Calculations on the 193Ir Mössbauer spectrum of Ca₂RhIrSb₂ [Ibam] with r2SCAN meta-GGA yield a quadrupole splitting (QS) at the Ir site of -1.69 mm/s, a principal component of the electric field gradient at the iridium site of -10.7 ×10²¹ V/m² and a (V_xx − V_yy)/V_zz at the Ir site of 0.36. Calculations on the 193Ir Mössbauer spectrum of Hf₂ZrIr₂In₃ [Amm2] with r2SCAN meta-GGA yield a quadrupole splitting (QS) at the Ir site of 3.63 mm/s, a principal component of the electric field gradient at the iridium site of 23.5 ×10²¹ V/m² and a (V_xx − V_yy)/V_zz at the Ir site of 0.06. With r2SCAN meta-GGA, we obtain for the 197Au Mössbauer spectrum of Fe₄Pd₅Au [P4/mmm] a quadrupole splitting (QS) at the Au site of 0.57 mm/s, a principal component of the electric field gradient at the gold site of 5.36 ×10²¹ V/m² and a (V_xx − V_yy)/V_zz at the Au site of 0.00. Calculations on the 197Au Mössbauer spectrum of Mg₃Au₂Ge [P4/mmm] with r2SCAN meta-GGA yield a quadrupole splitting (QS) at the Au site of 0.20 mm/s, a principal component of the electric field gradient at the gold site of 1.92 ×10²¹ V/m² and a (V_xx − V_yy)/V_zz at the Au site of 0.00. With r2SCAN meta-GGA, we obtain for the 193Ir Mössbauer spectrum of Sc4IrPd3 [P4/mmm] a quadrupole splitting (QS) at the Ir site of -0.18 mm/s, a principal component of the electric field gradient at the iridium site of -1.18 ×10²¹ V/m² and a (V_xx − V_yy)/V_zz at the Ir site of 0.00. Calculations on the 197Au Mössbauer spectrum of CaPtAu₂Ga₄ [R3̄m] with r2SCAN meta-GGA yield a quadrupole splitting (QS) at the Au site of 3.05 mm/s, a principal component of the electric field gradient at the gold site of 28.7 ×10²¹ V/m² and a (V_xx − V_yy)/V_zz at the Au site of 0.00. Calculations on the 193Ir Mössbauer spectrum of Mg₃IrCu [Cmcm] with r2SCAN meta-GGA yield a quadrupole splitting (QS) at the Ir site of -0.95 mm/s, a principal component of the electric field gradient at the iridium site of -6.13 ×10²¹ V/m² and a (V_xx − V_yy)/V_zz at the Ir site of 0.07. With r2SCAN meta-GGA, we obtain for the 197Au Mössbauer spectrum of La₂RuAu [Amm2] a quadrupole splitting (QS) at the Au site of 2.28 mm/s, a principal component of the electric field gradient at the gold site of 20.6 ×10²¹ V/m² and a (V_xx − V_yy)/V_zz at the Au site of 0.49. Calculations on the 193Ir Mössbauer spectrum of CaIrZn₄ [Pmma] with r2SCAN meta-GGA yield a quadrupole splitting (QS) at the Ir site of -2.11 mm/s, a principal component of the electric field gradient at the iridium site of -13.6 ×10²¹ V/m² and a (V_xx − V_yy)/V_zz at the Ir site of 0.19. With r2SCAN meta-GGA, we obtain for the 197Au Mössbauer spectrum of Ca₅AgAu₂ [I4/mcm] a quadrupole splitting (QS) at the Au site of -1.03 mm/s, a principal component of the electric field gradient at the gold site of -9.63 ×10²¹ V/m² and a (V_xx − V_yy)/V_zz at the Au site of 0.25. Calculations on the 193Ir Mössbauer spectrum of CaIrPt [Imma] with r2SCAN meta-GGA yield a quadrupole splitting (QS) at the Ir site of -2.74 mm/s, a principal component of the electric field gradient at the iridium site of -17.8 ×10²¹ V/m² and a (V_xx − V_yy)/V_zz at the Ir site of 0.01. Calculations on the 193Ir Mössbauer spectrum of Mg₃IrPd₂In₃ [P6̄2m] with r2SCAN meta-GGA yield a quadrupole splitting (QS) at the Ir site of 2.25 mm/s, a principal component of the electric field gradient at the iridium site of 14.6 ×10²¹ V/m² and a (V_xx − V_yy)/V_zz at the Ir site of 0.00. With r2SCAN meta-GGA, we obtain for the 197Au Mössbauer spectrum of Ti₃AuO [Cmcm] a quadrupole splitting (QS) at the Au site of 3.32 mm/s, a principal component of the electric field gradient at the gold site of 31.0 ×10²¹ V/m² and a (V_xx − V_yy)/V_zz at the Au site of 0.24. Calculations on the 197Au Mössbauer spectrum of BaSrAu₄ [Immm] with r2SCAN meta-GGA yield a quadrupole splitting (QS) at the Au site of 2.84 mm/s, a principal component of the electric field gradient at the gold site of 26.8 ×10²¹ V/m² and a (V_xx − V_yy)/V_zz at the Au site of 0.07. Calculations on the 193Ir Mössbauer spectrum of Tl₂IrBr₂F₄ [C2/m] with r2SCAN+rVV10 yield a quadrupole splitting (QS) at the Ir site of -5.52 mm/s, a principal component of the electric field gradient at the iridium site of -35.6 ×10²¹ V/m² and a (V_xx − V_yy)/V_zz at the Ir site of 0.15. With r2SCAN meta-GGA, we obtain for the 193Ir Mössbauer spectrum of V2IrPd [P4/mmm] a quadrupole splitting (QS) at the Ir site of 1.25 mm/s, a principal component of the electric field gradient at the iridium site of 8.10 ×10²¹ V/m² and a (V_xx − V_yy)/V_zz at the Ir site of 0.00. Calculations on the 193Ir Mössbauer spectrum of Sc₄IrIn₃ [P4/mmm] with r2SCAN meta-GGA yield a quadrupole splitting (QS) at the Ir site of 0.96 mm/s, a principal component of the electric field gradient at the iridium site of 6.22 ×10²¹ V/m² and a (V_xx − V_yy)/V_zz at the Ir site of 0.00. Calculations on the 193Ir Mössbauer spectrum of NiIr₂InB [P4/mmm] with r2SCAN meta-GGA yield a quadrupole splitting (QS) at the Ir site of -3.18 mm/s, a principal component of the electric field gradient at the iridium site of -20.4 ×10²¹ V/m² and a (V_xx − V_yy)/V_zz at the Ir site of 0.26. Calculations on the 193Ir Mössbauer spectrum of RhIr2Si2 [P-3m1] with r2SCAN meta-GGA yield a quadrupole splitting (QS) at the Ir site of 0.43 mm/s, a principal component of the electric field gradient at the iridium site of 2.80 ×10²¹ V/m² and a (V_xx − V_yy)/V_zz at the Ir site of 0.00. Calculations on the 193Ir Mössbauer spectrum of SrPtIrO₆ [P312] with r2SCAN meta-GGA yield a quadrupole splitting (QS) at the Ir site of 1.84 mm/s, a principal component of the electric field gradient at the iridium site of 11.9 ×10²¹ V/m² and a (V_xx − V_yy)/V_zz at the Ir site of 0.00. Calculations on the 197Au Mössbauer spectrum of Mg12Au2Ga5 [C2/m] with r2SCAN meta-GGA yield a quadrupole splitting (QS) at the Au site of -0.18 mm/s, a principal component of the electric field gradient at the gold site of -1.67 ×10²¹ V/m² and a (V_xx − V_yy)/V_zz at the Au site of 0.06. With r2SCAN+rVV10, we obtain for the 197Au Mössbauer spectrum of Cs₂AuBr₅ [I4mm] a quadrupole splitting (QS) at the Au site of -0.57 mm/s, a principal component of the electric field gradient at the gold site of -5.37 ×10²¹ V/m² and a (V_xx − V_yy)/V_zz at the Au site of 0.00. With r2SCAN meta-GGA, we obtain for the 193Ir Mössbauer spectrum of W2Ru5Ir [I4/mmm] a quadrupole splitting (QS) at the Ir site of 0.11 mm/s. With r2SCAN meta-GGA, we obtain for the 193Ir Mössbauer spectrum of IrPd₂Pt [P4mm] a quadrupole splitting (QS) at the Ir site of 0.12 mm/s, a principal component of the electric field gradient at the iridium site of 0.77 ×10²¹ V/m² and a (V_xx − V_yy)/V_zz at the Ir site of 0.00.